Simulation summary

## Ag2F14NiV2 (#12)
PBE+U results
cell parameter a: 8.798 Å
lattice parameter b: 6.474 Å
c-axis lattice parameter: 9.039 Å
cell angle beta (conventional cell): 90.90 degrees